Relaxed structures from a DFT study of an ordered monolayer of the thiol C10H5F17S (R-SH → RS* + H*, R = 1H,1H,2H,2H-perfluorodecyl, H* on a surface anion) on bare monoclinic ZrO2(001)

They can include metastable forms, forms that only their symmetry keeps from distorting, and reference structures, such as a clean host or a free molecule. Many lattices were held, and may come from another functional. Learned potentials proposed many of the starting structures, and made any amorphous part.

A slab (10 C, 17 F, 5 H, 16 O, 1 S and 8 Zr atoms), relaxed in rev-vdW-DF2 with the first 6 atoms held:
57
Lattice="5.1277 0 0 0 5.2321 0 0 0 42" pbc="T T F"
O 4.068 3.734 1
O 1.314 1.067 1.239
Zr 2.827 5.001 1.897
Zr 0.121 2.426 2.085
O 1.55 3.726 2.686
O 3.697 1.302 2.989
O 3.976 3.99 3.594
O 0.912 1.597 4.019
Zr 2.523 2.819 4.498
Zr 4.811 0.208 4.84
O 1.281 4.204 5.32
O 3.241 1.292 5.765
O 3.669 3.857 6.2
O 0.458 0.941 6.776
Zr 2.123 4.979 7.147
Zr 4.408 2.41 7.538
O 0.925 3.556 7.967
O 2.835 1.295 8.427
O 3.273 3.953 8.846
O 5.115 1.778 9.571
Zr 1.766 2.754 9.89
Zr 3.925 0.197 10.115
O 0.654 4.477 10.603
O 2.425 1.201 10.981
H 1.262 5.189 10.975
H 4.68 2.01 12.022
S 3.101 3.885 12.065
C 4.34 2.746 12.769
H 0.083 3.352 13.06
H 2.946 1.326 13.65
C 3.697 2.065 13.973
F 0.138 0.267 14.252
H 3.18 2.824 14.58
C 4.698 1.371 14.875
F 0.617 2.213 15.188
F 3.055 5.212 15.841
C 4.01 0.902 16.198
F 3.384 1.998 16.729
F 0.341 4.363 16.821
C 4.912 0.276 17.315
F 0.779 1.16 17.615
F 3.129 4.297 18.34
C 4.136 5.169 18.642
F 3.595 1.091 19.129
F 0.431 3.371 19.317
C 5.019 4.536 19.779
F 0.898 0.176 20.077
F 3.234 3.332 20.816
C 4.228 4.224 21.103
F 3.668 0.148 21.566
F 0.522 2.446 21.841
C 5.098 3.622 22.257
F 0.97 4.498 22.575
F 3.304 2.46 23.381
C 4.319 3.327 23.584
F 3.825 4.465 24.118
F 0.059 2.776 24.465

A slab (10 C, 17 F, 5 H, 16 O, 1 S and 8 Zr atoms), relaxed in rev-vdW-DF2 with the first 6 atoms held:
57
Lattice="5.1277 0 0 0 5.2321 0 0 0 42" pbc="T T F"
O 4.068 3.734 1
O 1.314 1.067 1.239
Zr 2.827 5.001 1.897
Zr 0.121 2.426 2.085
O 1.55 3.726 2.686
O 3.697 1.302 2.989
O 3.973 3.99 3.596
O 0.913 1.598 4.015
Zr 2.518 2.825 4.501
Zr 4.811 0.21 4.84
O 1.279 4.211 5.312
O 3.236 1.293 5.78
O 3.66 3.856 6.207
O 0.465 0.953 6.754
Zr 2.124 4.991 7.15
Zr 4.374 2.376 7.543
O 0.901 3.569 7.952
O 2.843 1.254 8.464
O 3.264 3.924 8.856
O 0.031 1.7 9.51
Zr 1.668 2.885 9.87
Zr 4.036 0.119 10.114
O 0.539 4.326 10.588
O 2.488 1.288 11.041
H 2.277 1.116 11.979
H 4.963 2.517 12.144
S 3.038 3.999 12.148
C 4.24 2.853 12.904
H 3.679 1.981 13.27
H 0.635 4.188 13.726
C 4.948 3.533 14.077
F 1.401 1.759 14.435
H 4.23 4.148 14.638
C 0.399 2.515 15.043
F 4.558 1.613 15.435
F 2.144 3.845 15.93
C 0.999 3.194 16.32
F 0.096 4.132 16.739
F 2.23 1.322 17.126
C 1.33 2.264 17.54
F 0.181 1.642 17.93
F 3.102 3.601 18.423
C 1.922 3.022 18.788
F 1.042 4.003 19.148
F 3.08 1.143 19.702
C 2.182 2.112 20.047
F 1.008 1.519 20.41
F 3.929 3.47 20.952
C 2.742 2.89 21.294
F 1.853 3.87 21.636
F 3.905 1.039 22.272
C 2.984 2.003 22.565
F 1.815 1.403 22.933
F 4.681 3.403 23.552
C 3.511 2.784 23.817
F 2.612 3.702 24.232
F 3.708 1.891 24.814

A slab (10 C, 17 F, 5 H, 16 O, 1 S and 8 Zr atoms), relaxed in rev-vdW-DF2 with the first 6 atoms held:
57
Lattice="5.1277 0 0 0 5.2321 0 0 0 42" pbc="T T F"
O 4.068 3.734 1
O 1.314 1.067 1.239
Zr 2.827 5.001 1.897
Zr 0.121 2.426 2.085
O 1.55 3.726 2.686
O 3.697 1.302 2.989
O 3.97 3.988 3.601
O 0.923 1.583 4.002
Zr 2.517 2.818 4.503
Zr 4.812 0.214 4.837
O 1.258 4.18 5.343
O 3.251 1.293 5.761
O 3.655 3.863 6.215
O 0.494 0.992 6.734
Zr 2.114 4.98 7.155
Zr 4.418 2.409 7.543
O 0.868 3.639 8.035
O 2.848 1.289 8.418
O 3.258 3.933 8.869
O 0.05 1.691 9.509
Zr 1.772 2.744 9.898
Zr 3.927 0.196 10.119
O 0.58 4.354 10.714
O 2.549 1.293 10.993
H 0.926 4.587 11.605
S 3.058 3.976 12.141
H 4.629 2.113 12.157
C 4.229 2.809 12.911
H 5.064 3.409 13.302
H 2.889 1.257 13.661
C 3.534 2.061 14.049
F 0.174 0.475 14.416
H 2.903 2.761 14.618
C 4.536 1.468 15.022
F 0.3 2.436 15.438
F 3.141 4.979 15.842
C 3.834 0.85 16.278
F 2.933 1.777 16.729
F 0.439 4.663 17.09
C 4.737 0.438 17.492
F 0.359 1.516 17.854
F 3.095 4.187 18.396
C 3.932 5.202 18.762
F 3.189 1.028 19.204
F 0.336 3.564 19.581
C 4.821 4.704 19.962
F 0.621 0.431 20.248
F 3.026 3.497 20.975
C 4.008 4.4 21.274
F 3.432 0.325 21.714
F 0.273 2.624 22.081
C 4.86 3.819 22.453
F 0.739 4.693 22.751
F 3.043 2.706 23.58
C 4.063 3.569 23.779
F 3.574 4.724 24.279
F 4.913 3.033 24.685

A slab (20 C, 34 F, 10 H, 48 O, 2 S and 24 Zr atoms), relaxed in rev-vdW-DF2 with the first 18 atoms held:
138
Lattice="-10.2553 5.2321 0 -5.1277 -5.2321 0 0 0 42" pbc="T T F"
O -11.315 -1.499 1
O -6.187 -1.498 1
O -11.315 3.734 1
O -14.069 1.067 1.239
O -8.942 1.067 1.239
O -3.814 1.067 1.239
Zr -12.556 -0.231 1.897
Zr -7.429 -0.231 1.897
Zr -2.301 -0.231 1.897
Zr -5.007 -2.806 2.085
Zr -10.134 2.426 2.085
Zr -5.007 2.426 2.085
O -8.705 -1.506 2.686
O -3.577 -1.506 2.686
O -8.705 3.726 2.686
O -6.558 -3.93 2.989
O -11.686 1.302 2.989
O -6.558 1.302 2.989
O -6.285 -1.252 3.593
O -11.411 -1.236 3.594
O -11.413 3.981 3.614
O -4.195 -3.663 3.995
O -9.338 1.588 4.007
O -4.199 1.584 3.983
Zr -7.746 -2.406 4.494
Zr -2.607 -2.425 4.514
Zr -7.737 2.822 4.501
Zr -5.428 -5.026 4.841
Zr -10.583 0.223 4.849
Zr -5.435 0.215 4.813
O -3.866 -1.058 5.323
O -8.995 -1.028 5.332
O -9.007 4.159 5.368
O -7.001 -3.942 5.752
O -12.149 1.288 5.795
O -6.998 1.288 5.752
O -11.727 -1.369 6.179
O -6.61 -1.376 6.205
O -1.482 -1.382 6.259
O -4.633 -4.237 6.726
O -4.613 0.992 6.665
O -9.766 1.027 6.76
Zr -3.033 -0.257 7.147
Zr -8.126 -0.226 7.144
Zr -13.26 -0.263 7.171
Zr -5.909 -2.865 7.496
Zr -5.807 2.405 7.514
Zr -10.98 2.415 7.619
O -9.364 -1.571 7.991
O -4.302 -1.634 7.978
O -9.429 3.688 8.109
O -7.442 -3.943 8.373
O -7.396 1.297 8.402
O -12.542 1.253 8.503
O -12.056 -1.321 8.768
O -6.999 -1.272 8.93
O -1.938 -1.283 8.954
O -4.995 1.625 9.375
O -5.075 -3.691 9.485
O -10.171 1.665 9.573
Zr -3.544 -2.407 9.824
Zr -8.367 2.615 9.792
Zr -8.656 -2.259 9.949
Zr -6.133 0.142 10.207
Zr -11.503 0.156 10.168
Zr -1.412 0.347 10.151
O -10.021 -0.991 10.713
O -4.453 -0.967 10.735
O -13.285 -0.837 10.947
O -7.842 -3.816 11.001
O -7.321 1.538 11.033
O -12.535 1.791 11.214
H -13.802 -0.603 11.752
H -11.997 2.411 11.782
S -7.238 -1.249 12.136
S -10.954 4.328 12.29
H -8.876 0.495 12.473
H -9.888 -1.853 12.959
C -8.413 -0.26 13.12
H -3.49 -1.291 13.169
H -2.086 0.837 13.258
F -11.325 0.232 13.372
C -1.707 -0.125 13.628
C -9.451 -1.204 13.733
H -7.839 0.26 13.902
C -2.848 -1.059 14.036
F -7.05 3.005 14.176
H -2.448 -2.002 14.441
C -10.603 -0.455 14.359
H -8.993 -1.852 14.492
H -1.024 0.054 14.47
F -4.47 0.617 14.498
F -5.636 -1.805 14.768
C -11.598 -1.394 15.106
C -3.744 -0.411 15.076
F -13.344 0.24 15.146
F -10.173 0.502 15.254
F -9.595 3.343 15.375
C -4.746 -1.406 15.734
C -12.736 -0.707 15.926
F -10.864 -2.15 15.977
F -4.045 -2.508 16.149
F -3.004 0.15 16.101
F -7.818 -1.311 16.429
C -8.724 3.515 16.414
F -5.938 0.417 16.739
F -8.161 2.308 16.713
F -6.557 -3.034 17.046
C -5.547 -0.868 16.969
F -12.178 -0.083 17.003
F -11.576 3.018 17.015
C -6.826 -1.72 17.28
F -15.051 0.061 17.446
C -9.5 4.014 17.684
F -9.087 -3.092 18.12
F -4.73 -0.89 18.064
C -10.743 3.148 18.089
F -9.626 -0.96 18.452
F -10.3 1.908 18.454
F -8.632 4.011 18.735
C -7.347 -1.584 18.753
F -2.035 -0.413 18.796
C -8.853 -1.996 18.898
F -13.31 2.093 18.944
F -7.214 -0.288 19.156
C -11.589 3.752 19.268
F -6.586 -2.383 19.557
F -6.337 2.269 19.591
C -12.604 2.739 19.901
F -10.768 4.182 20.271
C -9.282 -2.341 20.362
C -10.83 -2.3 20.585
F -11.279 -1.028 20.622
F -3.209 -1.811 20.689
F -3.718 1.635 20.662
F -11.958 1.827 20.657
F -8.712 -1.452 21.23
F -5.995 2.338 21.762

A slab (20 C, 34 F, 10 H, 48 O, 2 S and 24 Zr atoms), relaxed in rev-vdW-DF2 with the first 18 atoms held:
138
Lattice="-10.2553 5.2321 0 -5.1277 -5.2321 0 0 0 42" pbc="T T F"
O -11.315 -1.499 1
O -6.187 -1.498 1
O -11.315 3.734 1
O -14.069 1.067 1.239
O -8.942 1.067 1.239
O -3.814 1.067 1.239
Zr -12.556 -0.231 1.897
Zr -7.429 -0.231 1.897
Zr -2.301 -0.231 1.897
Zr -5.007 -2.806 2.085
Zr -10.134 2.426 2.085
Zr -5.007 2.426 2.085
O -8.705 -1.506 2.686
O -3.577 -1.506 2.686
O -8.705 3.726 2.686
O -6.558 -3.93 2.989
O -11.686 1.302 2.989
O -6.558 1.302 2.989
O -11.408 -1.251 3.602
O -6.292 -1.241 3.618
O -11.417 3.987 3.595
O -4.205 -3.642 3.989
O -9.317 1.572 3.987
O -4.208 1.588 4.005
Zr -7.747 -2.406 4.524
Zr -2.629 -2.393 4.496
Zr -7.732 2.815 4.506
Zr -5.453 -5.004 4.821
Zr -10.553 0.21 4.829
Zr -5.447 0.223 4.853
O -3.874 -1.032 5.342
O -8.994 4.194 5.307
O -9.002 -1.061 5.371
O -12.127 1.306 5.749
O -7.004 -3.931 5.769
O -7.006 1.302 5.788
O -11.728 -1.364 6.227
O -1.488 -1.349 6.202
O -6.61 -1.363 6.26
O -4.625 -4.227 6.691
O -9.744 1.021 6.692
O -4.623 1.017 6.736
Zr -13.278 -0.241 7.114
Zr -8.142 -0.24 7.199
Zr -3.015 -0.235 7.185
Zr -11.021 2.393 7.463
Zr -5.833 -2.848 7.57
Zr -5.838 2.404 7.582
O -9.428 3.634 7.946
O -4.219 -1.637 8.004
O -9.432 -1.52 8.104
O -7.395 -3.955 8.446
O -12.509 1.262 8.385
O -7.367 1.254 8.491
O -12.192 -1.302 8.885
O -6.991 -1.312 8.929
O -1.852 -1.319 8.915
O -10.135 1.561 9.38
O -4.996 -3.639 9.468
O -4.978 1.631 9.458
Zr -8.668 2.878 9.785
Zr -8.462 -2.488 9.946
Zr -3.408 -2.416 9.956
Zr -11.452 0.234 10.033
Zr -1.091 0.132 10.203
Zr -6.177 0.15 10.157
O -4.654 -0.967 10.616
O -9.667 4.229 10.727
O -9.979 -1.107 10.86
O -7.509 -3.792 11.04
O -12.751 1.24 10.995
O -7.418 1.797 11.133
H -9.704 -0.985 11.796
H -7.529 1.697 12.099
S -2.234 -1.232 12.178
S -7.378 -0.95 12.201
H -10.779 2.283 12.188
H -5.682 -2.659 12.376
C -11.338 2.826 12.963
C -6.206 -2.025 13.102
F -10.755 0.057 13.136
H -13.008 1.478 13.284
H -7.67 -3.543 13.563
H -5.47 -1.372 13.594
H -10.614 3.405 13.555
C -12.14 1.86 13.845
F -12.9 -1.102 14.025
C -6.992 -2.865 14.105
F -5.301 -4.554 14.214
C -11.322 0.668 14.267
H -12.513 2.367 14.749
H -7.591 -2.219 14.767
C -6.085 -3.704 14.98
F -10.287 -1.95 14.951
C -12.149 -0.451 14.981
F -10.26 1.022 15.067
F -7.063 1.559 15.164
F -2.696 -0.054 15.264
F -5.211 -2.91 15.699
C -11.312 -1.521 15.754
F -12.998 0.147 15.864
C -1.776 0.661 15.989
F -10.749 3.905 16.055
C -7.02 2.451 16.204
F -8.291 2.838 16.498
F -7.577 -3.715 16.822
F -10.78 -0.927 16.859
F -6.456 -0.579 16.886
C -0.986 -0.347 16.878
F -5.071 1.608 17.269
F -5.069 -4.944 17.477
F -3.112 -1.271 17.53
F -8.361 0.345 17.545
C -6.416 1.738 17.461
F -11.68 1.919 17.496
C -7.014 0.318 17.754
C -1.855 -1.033 18.005
C -11.507 2.838 18.493
F -6.642 2.529 18.551
F -10.171 3.006 18.719
F -6.022 -2.419 18.851
F -8.193 -2.06 19.014
F -1.941 -0.185 19.073
F -12.841 0.093 19.08
C -6.749 -0.16 19.224
C -6.973 -1.687 19.467
F -5.455 0.124 19.562
F -10.695 0.381 19.601
F -3.246 -2.699 19.795
C -12.163 2.264 19.801
C -11.979 0.712 19.936
F -7.589 0.512 20.061
F -6.909 -1.932 20.795
F -11.598 2.879 20.88
F -12.269 -1.21 21.293
C -12.251 0.14 21.364
F -13.449 0.568 21.825
F -11.286 0.513 22.229

A slab (20 C, 34 F, 10 H, 48 O, 2 S and 24 Zr atoms), relaxed in rev-vdW-DF2 with the first 18 atoms held:
138
Lattice="-10.2553 5.2321 0 -5.1277 -5.2321 0 0 0 42" pbc="T T F"
O -11.315 -1.499 1
O -6.187 -1.498 1
O -11.315 3.734 1
O -14.069 1.067 1.239
O -8.942 1.067 1.239
O -3.814 1.067 1.239
Zr -12.556 -0.231 1.897
Zr -7.429 -0.231 1.897
Zr -2.301 -0.231 1.897
Zr -5.007 -2.806 2.085
Zr -10.134 2.426 2.085
Zr -5.007 2.426 2.085
O -8.705 -1.506 2.686
O -3.577 -1.506 2.686
O -8.705 3.726 2.686
O -6.558 -3.93 2.989
O -11.686 1.302 2.989
O -6.558 1.302 2.989
O -11.406 -1.253 3.595
O -6.288 -1.243 3.618
O -11.416 3.99 3.599
O -4.213 -3.636 3.999
O -9.318 1.575 3.987
O -4.206 1.586 4.005
Zr -7.74 -2.413 4.522
Zr -2.628 -2.395 4.497
Zr -7.733 2.819 4.501
Zr -5.457 -5.004 4.835
Zr -10.551 0.207 4.823
Zr -5.437 0.216 4.851
O -3.872 -1.036 5.341
O -8.987 4.207 5.297
O -8.991 -1.057 5.356
O -12.128 1.299 5.75
O -7.014 -3.93 5.781
O -7.003 1.297 5.788
O -11.723 -1.372 6.213
O -1.492 -1.355 6.205
O -6.601 -1.37 6.268
O -4.641 -4.238 6.721
O -9.745 1.005 6.682
O -4.624 1.001 6.744
Zr -13.271 -0.24 7.117
Zr -3.019 -0.252 7.199
Zr -8.127 -0.229 7.175
Zr -11.03 2.374 7.462
Zr -5.855 -2.858 7.596
Zr -5.851 2.392 7.562
O -9.417 3.614 7.914
O -4.221 -1.656 8.021
O -9.418 -1.542 8.062
O -12.533 1.262 8.394
O -7.334 -4.042 8.481
O -7.379 1.261 8.477
O -1.827 -1.374 8.916
O -12.182 -1.301 8.862
O -7.03 -1.3 8.951
O -10.137 1.569 9.349
O -5.02 -3.618 9.531
O -4.996 1.653 9.459
Zr -8.639 2.847 9.742
Zr -3.385 -2.457 9.973
Zr -8.667 -2.249 9.98
Zr -1.06 0.081 10.146
Zr -11.405 0.211 10.059
Zr -6.152 0.134 10.166
O -4.608 -0.956 10.627
O -9.666 4.222 10.662
O -9.956 -1.006 10.771
O -12.721 1.261 11.034
O -7.64 -3.812 11.067
O -7.408 1.788 11.118
H -2.725 1.157 11.986
H -7.552 1.654 12.076
S -2.168 -1.191 12.18
S -7.336 -0.932 12.238
H -10.686 2.374 12.2
H -5.736 -2.755 12.364
C -11.231 2.918 12.983
C -6.081 -1.983 13.066
F -10.625 0.138 13.162
H -5.215 -1.362 13.338
H -12.87 1.552 13.358
H -10.508 3.525 13.545
C -11.993 1.95 13.894
H -7.665 -3.133 14.008
F -5.24 -4.471 14.142
F -12.79 -0.946 14.192
C -6.74 -2.605 14.297
C -11.142 0.765 14.289
H -12.344 2.455 14.806
C -5.846 -3.592 15.028
F -10.1 -1.865 14.95
H -7.038 -1.825 15.015
F -10.052 1.15 15.048
C -11.939 -0.323 15.077
F -7.04 1.804 15.162
F -2.479 0.105 15.3
F -4.826 -2.943 15.689
C -11.075 -1.414 15.8
F -12.699 0.305 16.025
C -1.548 0.788 16.045
F -10.394 4.108 16.114
C -6.788 2.567 16.27
F -4.997 1.083 16.768
F -7.974 2.996 16.791
F -7.336 -3.579 16.878
F -10.472 -0.824 16.868
C -0.781 -0.24 16.939
F -7.679 -0.096 16.901
F -2.764 -1.553 17.205
C -6.097 1.659 17.346
F -11.017 2 17.646
F -4.986 -4.801 17.684
F -5.63 -1.407 17.817
C -1.704 -1.064 17.913
C -7.016 0.523 17.923
F -5.704 2.424 18.401
C -11.258 2.945 18.6
C -6.22 -0.573 18.717
F -7.933 1.092 18.758
F -2.163 -0.228 18.892
F -12.434 0.084 18.93
F -8.23 -1.852 19.043
F -10.067 3.342 19.133
F -3.204 -2.787 19.469
F -5.248 0.011 19.477
C -7.106 -1.44 19.673
C -12.132 2.3 19.752
F -10.507 0.552 19.946
C -11.856 0.772 19.956
F -6.399 -2.525 20.058
F -7.454 -0.738 20.772
F -11.864 2.962 20.914
F -12.274 -1.172 21.241
C -12.421 0.172 21.283
F -13.736 0.461 21.415
F -11.754 0.645 22.356

A slab (10 C, 17 F, 5 H, 32 O, 1 S and 16 Zr atoms), relaxed in rev-vdW-DF2 with the first 12 atoms held:
81
Lattice="5.1277 0 0 0 10.4642 0 0 0 42" pbc="T T F"
O 4.068 3.734 1
O 4.068 8.966 1
O 1.314 1.067 1.239
O 1.314 6.299 1.239
Zr 2.827 5.001 1.897
Zr 2.827 10.233 1.897
Zr 0.121 2.426 2.085
Zr 0.121 7.658 2.085
O 1.55 3.726 2.686
O 1.55 8.959 2.686
O 3.697 1.302 2.989
O 3.697 6.534 2.989
O 3.97 3.984 3.602
O 3.97 9.219 3.607
O 0.923 1.585 4.002
O 0.927 6.818 3.992
Zr 2.512 2.825 4.507
Zr 2.514 8.056 4.508
Zr 4.816 0.215 4.844
Zr 4.819 5.448 4.827
O 1.265 4.192 5.325
O 1.264 9.424 5.332
O 3.244 1.304 5.791
O 3.258 6.53 5.759
O 3.639 3.86 6.229
O 3.658 9.106 6.233
O 0.484 0.982 6.727
O 0.513 6.227 6.699
Zr 2.119 4.996 7.156
Zr 2.104 10.202 7.186
Zr 4.334 2.346 7.539
Zr 4.43 7.631 7.525
O 0.809 3.636 7.975
O 0.943 8.784 7.994
O 2.925 6.481 8.414
O 2.834 1.22 8.494
O 3.199 3.917 8.924
O 3.304 9.113 8.93
O 0.092 1.567 9.401
O 0.166 6.822 9.442
Zr 1.56 2.86 9.813
Zr 1.782 7.998 9.959
Zr 4.059 5.424 10.099
Zr 4.059 0.086 10.18
O 0.532 9.499 10.594
O 0.437 4.144 10.74
O 2.684 6.475 11.022
O 2.821 1.727 11.144
H 2.674 1.596 12.102
H 4.752 7.766 12.127
S 2.917 9.32 12.213
F 4.628 5.342 12.864
C 4.212 8.256 12.949
H 2.675 6.804 13.423
H 4.937 8.894 13.475
C 3.586 7.211 13.88
F 3.844 2.926 14.031
C 4.532 6.053 14.066
F 0.807 3.623 14.304
F 0.682 6.488 14.351
F 0.955 1.051 14.903
C 4.71 3.552 14.894
H 3.325 7.638 14.859
C 4.165 5.008 15.171
F 2.809 4.934 15.289
F 3.982 0.571 15.425
C 0.005 1.146 15.882
F 1.509 9.045 15.886
C 4.847 2.668 16.18
F 4.658 5.459 16.366
F 4.556 8.736 16.607
F 3.687 2.761 16.892
F 0.745 3.162 16.933
C 0.648 9.266 16.924
C 0.513 0.346 17.137
F 1.747 0.813 17.483
F 1.327 7.171 17.789
F 4.773 0.568 18.17
C 1.179 8.462 18.16
F 2.375 8.927 18.58
F 0.299 8.526 19.181

A slab (10 C, 17 F, 5 H, 32 O, 1 S and 16 Zr atoms), relaxed in rev-vdW-DF2 with the first 12 atoms held:
81
Lattice="-5.1277 5.2321 0 -5.1277 -5.2321 0 0 0 42" pbc="T T F"
O -6.187 -1.498 1
O -6.187 3.734 1
O -8.942 1.067 1.239
O -3.814 1.067 1.239
Zr -7.429 -0.231 1.897
Zr -2.301 -0.231 1.897
Zr -5.007 -2.806 2.085
Zr -5.007 2.426 2.085
O -8.705 -1.506 2.686
O -3.577 -1.506 2.686
O -6.558 1.302 2.989
O -1.431 1.302 2.989
O -6.285 -1.25 3.604
O -6.293 3.992 3.611
O -4.208 -3.642 3.993
O -4.193 1.576 3.989
Zr -7.742 -2.407 4.515
Zr -2.628 -2.399 4.504
Zr -5.43 0.21 4.828
Zr -0.326 0.234 4.839
O -8.993 -1.024 5.313
O -3.884 -1.062 5.365
O -6.998 1.306 5.754
O -1.883 1.305 5.785
O -6.595 -1.366 6.237
O -1.504 -1.349 6.237
O -4.618 -4.207 6.709
O -4.622 1.009 6.694
Zr -8.136 -0.236 7.14
Zr -3.028 -0.232 7.201
Zr -5.911 2.371 7.488
Zr -5.82 -2.831 7.585
O -4.294 3.622 7.937
O -4.262 -1.567 8.097
O -7.377 1.245 8.398
O -2.226 1.245 8.486
O -7.044 -1.304 8.892
O -1.87 -1.327 8.979
O -4.993 1.555 9.355
O -4.965 -3.632 9.477
Zr -3.491 2.829 9.738
Zr -3.469 -2.346 10.08
Zr -6.273 0.224 10.102
Zr -1.011 0.111 10.167
O -4.507 4.229 10.664
O -4.838 -1.026 10.804
O -7.558 1.375 11.06
O -2.276 1.706 11.08
H -2.427 1.623 12.044
S -2.16 -0.975 12.249
H -5.644 2.482 12.341
H -9.583 -0.599 12.884
C -6.051 3.191 13.074
F -7.016 -1.162 13.376
F -3.546 2.104 13.644
C -4.945 4.055 13.683
H -6.589 2.612 13.841
C -3.878 3.243 14.383
H -5.355 4.766 14.416
C -7.678 -1.187 14.585
F -4.56 -1.991 14.652
F -7.991 0.1 14.929
F -5.253 0.068 15.128
F -6.668 -3.118 15.549
C -5.233 -1.225 15.562
F -4.31 2.778 15.606
C -6.709 -1.759 15.669
F -2.613 -0.314 15.743
F -2.387 -2.38 16.507
C -2.904 -1.145 16.786
F -7.218 -1.439 16.896
C -4.467 -1.274 16.929
F -5.226 5.055 17.036
F -4.739 -2.463 17.544
F -4.928 -0.254 17.709
C -2.219 -0.581 18.077
C -5.792 4.499 18.135
F -2.494 0.751 18.173
F -5.427 3.205 18.219
F -2.733 -1.23 19.165
F -0.207 -0.083 19.227

A slab (10 C, 17 F, 5 H, 32 O, 1 S and 16 Zr atoms), relaxed in rev-vdW-DF2 with the first 12 atoms held:
81
Lattice="5.1277 0 0 0 10.4642 0 0 0 42" pbc="T T F"
O 4.068 3.734 1
O 4.068 8.966 1
O 1.314 1.067 1.239
O 1.314 6.299 1.239
Zr 2.827 5.001 1.897
Zr 2.827 10.233 1.897
Zr 0.121 2.426 2.085
Zr 0.121 7.658 2.085
O 1.55 3.726 2.686
O 1.55 8.959 2.686
O 3.697 1.302 2.989
O 3.697 6.534 2.989
O 3.969 3.985 3.601
O 3.966 9.216 3.61
O 0.937 1.565 3.972
O 0.933 6.803 3.997
Zr 2.518 2.806 4.501
Zr 2.51 8.053 4.51
Zr 4.821 0.221 4.827
Zr 4.82 5.443 4.838
O 1.244 4.155 5.359
O 1.232 9.384 5.367
O 3.274 1.285 5.73
O 3.24 6.519 5.783
O 3.67 3.877 6.2
O 3.605 9.069 6.243
O 0.574 1.052 6.663
O 0.473 6.221 6.732
Zr 2.131 4.987 7.163
Zr 2.091 10.199 7.162
Zr 4.528 2.491 7.505
Zr 4.307 7.561 7.571
O 1.038 3.589 8.069
O 0.655 8.978 8.058
O 3.052 1.252 8.347
O 2.7 6.504 8.465
O 3.505 3.895 8.909
O 3.098 9.145 8.924
O 0.315 1.563 9.407
O 5.088 6.75 9.458
Zr 2.052 2.548 9.78
Zr 1.473 8.058 9.869
Zr 4.202 0.099 10.008
Zr 3.616 5.57 10.367
O 1.988 4.247 10.938
O 0.409 9.381 10.882
O 2.945 1.224 10.998
O 2.608 7.047 11.14
H 1.257 4.458 11.624
H 4.809 8.055 12.541
S 4.714 4.882 12.563
H 1.338 6.396 13.275
C 4.63 7.545 13.499
C 0.295 6.244 13.587
H 3.548 7.363 13.577
F 0.277 0.187 13.663
F 3.323 9.908 13.674
C 4.481 9.961 14.405
F 2.904 1.944 14.61
H 0.292 5.847 14.611
C 5.008 8.49 14.621
F 1.251 8.562 14.771
F 5.013 2.451 15.102
C 3.889 1.815 15.547
C 4.209 0.284 15.73
F 2.309 4.314 15.761
F 4.514 8.008 15.819
F 3.148 10.173 16.366
F 0.198 0.161 16.508
F 4.378 4.688 16.468
C 3.198 4.07 16.772
C 3.426 2.519 16.876
F 2.104 6.779 16.971
F 2.244 1.975 17.288
F 4.381 2.283 17.822
C 2.633 4.716 18.089
C 2.653 6.282 18.103
F 3.913 6.745 18.231
F 1.339 4.322 18.255
F 3.361 4.295 19.163
F 1.927 6.711 19.16

A slab (10 C, 17 F, 5 H, 32 O, 1 S and 16 Zr atoms), relaxed in rev-vdW-DF2 with the first 12 atoms held:
81
Lattice="5.1277 0 0 0 10.4642 0 0 0 42" pbc="T T F"
O 4.068 3.734 1
O 4.068 8.966 1
O 1.314 1.067 1.239
O 1.314 6.299 1.239
Zr 2.827 5.001 1.897
Zr 2.827 10.233 1.897
Zr 0.121 2.426 2.085
Zr 0.121 7.658 2.085
O 1.55 3.726 2.686
O 1.55 8.959 2.686
O 3.697 1.302 2.989
O 3.697 6.534 2.989
O 3.966 3.983 3.61
O 3.97 9.216 3.601
O 0.934 1.57 3.996
O 0.938 6.796 3.973
Zr 2.511 2.819 4.51
Zr 2.52 8.037 4.501
Zr 4.822 0.21 4.838
Zr 4.822 5.452 4.828
O 1.233 4.15 5.37
O 1.246 9.387 5.359
O 3.274 6.514 5.731
O 3.241 1.286 5.782
O 3.607 3.835 6.243
O 3.671 9.107 6.199
O 0.475 0.99 6.731
O 0.573 6.282 6.666
Zr 2.093 4.967 7.163
Zr 2.131 10.218 7.163
Zr 4.527 7.721 7.506
Zr 4.309 2.329 7.571
O 0.657 3.745 8.063
O 1.033 8.823 8.071
O 3.048 6.486 8.349
O 2.708 1.273 8.462
O 3.098 3.915 8.923
O 3.499 9.128 8.905
O 0.31 6.795 9.414
O 5.106 1.503 9.461
Zr 2.049 7.779 9.781
Zr 1.47 2.832 9.876
Zr 4.197 5.327 10.016
Zr 3.626 0.335 10.357
O 0.389 4.134 10.89
O 1.997 9.482 10.943
O 2.934 6.452 11.001
O 2.647 1.835 11.125
H 1.256 9.666 11.623
S 4.701 10.091 12.568
H 4.223 2.6 12.822
H 1.308 1.308 12.871
C 0.433 0.995 13.456
F 4.043 5.012 13.593
C 4.648 2.186 13.749
F 1.372 3.687 13.654
H 0.792 0.541 14.391
H 3.809 1.893 14.401
C 0.309 3.284 14.44
F 1.148 6.195 14.603
C 4.575 4.544 14.77
F 3.799 7.435 14.787
C 0.199 5.727 15.469
F 0.851 2.811 15.622
F 3.548 4.137 15.578
F 1.027 8.567 15.764
C 4.412 6.934 15.897
F 3.773 9.892 15.909
F 0.811 5.245 16.59
C 0.06 8.1 16.612
F 3.464 6.474 16.766
C 4.295 9.322 17.039
F 0.967 0.426 17.064
F 3.597 1.776 17.18
F 0.653 7.599 17.733
F 3.272 8.883 17.829
C 5.064 10.432 17.834
C 4.197 1.206 18.247
F 5.012 2.117 18.823
F 0.442 9.906 18.985
F 3.25 0.845 19.141
